DFT results

| Crystal | System | Functional | Remark | ⁷¹Ga quadrupole coupling constant (C_Q) [MHz] | Quadrupolar asymmetry |
|---|---|---|---|---|---|
| reduced-density amorphous InGaZnO₄ (ρ = 4.75 g cm⁻³) | Ga atom (bonded to 4 O at 1.85 to 1.88 Å), defect-free, quenched sample 5 | r2SCAN | such values missed their lab check; a learned potential made the glass | 5.7 | 0.41 |